DFT results

| crystal | case | theory | remark | result |
|---|---|---|---|---|
| the gas-phase ligand exchange GeCl4 + Zn(C2H5)2 → GeCl3CH2CH3 + Zn(C2H5)Cl | - | transition-state theory with Eckart tunneling on r²SCAN-D4//ωB97X-D3(BJ) | not checked against measurements | common logarithm of the high-pressure limiting rate coefficient in cm³ molecule⁻¹ s⁻¹ at 100 °C -23.4; common logarithm of the high-pressure limiting rate coefficient in cm³ molecule⁻¹ s⁻¹ at 200 °C -21.7; common logarithm of the high-pressure limiting rate coefficient in cm³ molecule⁻¹ s⁻¹ at 300 °C -20.6; common logarithm of the high-pressure limiting rate coefficient in cm³ molecule⁻¹ s⁻¹ at 400 °C -19.8 |
| the gas-phase addition Ta((CH3)3CN)(N(CH3)2)3 + H2O → Ta((CH3)3CNH)(N(CH3)2)3(OH) | - | transition-state theory with Eckart tunneling on r²SCAN-D4//ωB97X-D3(BJ) | not checked against measurements; may be far slower at low pressure | common logarithm of the high-pressure limiting rate coefficient in cm³ molecule⁻¹ s⁻¹ at 100 °C -13.7; common logarithm of the high-pressure limiting rate coefficient in cm³ molecule⁻¹ s⁻¹ at 200 °C -13.6; common logarithm of the high-pressure limiting rate coefficient in cm³ molecule⁻¹ s⁻¹ at 300 °C -13.5; common logarithm of the high-pressure limiting rate coefficient in cm³ molecule⁻¹ s⁻¹ at 400 °C -13.4 |
| gas-phase reaction MoCl5 + SiH(OSiH3)3 → MoHCl4 + SiCl(OSiH3)3 | second reactant: a molecular model of a hydride; surface modeled: silica | transition-state theory with Eckart tunneling on ωB97M-V//ωB97X-D3(BJ) | not checked against measurements | common logarithm of the high-pressure limiting rate coefficient in cm³ molecule⁻¹ s⁻¹ at 100 °C -20.9; common logarithm of the high-pressure limiting rate coefficient in cm³ molecule⁻¹ s⁻¹ at 200 °C -19.9; common logarithm of the high-pressure limiting rate coefficient in cm³ molecule⁻¹ s⁻¹ at 300 °C -19.2; common logarithm of the high-pressure limiting rate coefficient in cm³ molecule⁻¹ s⁻¹ at 400 °C -18.7 |
| gas-phase reaction of RhCl(CO) with HI giving the oxidative-addition product RhHClI(CO) | - | transition-state theory with Eckart tunneling on PBE0-D3(BJ)//ωB97X-D3(BJ) | the same calculation in ωB97M-V missed its lab check on rates; needs a change of spin, so may be far slower; overstated, as the saddle lies below the reactants; may be far slower at low pressure | log10(k$_{∞}$/cm³ molecule⁻¹ s⁻¹) at 100 °C on the singlet surface -9.6; log10(k$_{∞}$/cm³ molecule⁻¹ s⁻¹) at 200 °C on the singlet surface -9.6; log10(k$_{∞}$/cm³ molecule⁻¹ s⁻¹) at 300 °C on the singlet surface -9.6; log10(k$_{∞}$/cm³ molecule⁻¹ s⁻¹) at 400 °C on the singlet surface -9.7 |